| Compound | Case | Functional | Remark | Thermodynamically stable charge state for all Fermi levels in the GaN gap [e] |
|---|---|---|---|---|
| interstitial H near the interface of Si3N4 on GaN(1-100) | 4.6 Å into the amorphous Si3N4 from interface 2, bonded to 1 N at charge +1, bonded to 1 Si at charge -1 | TASK | one site in one model; shallow levels aren't counted | 1 |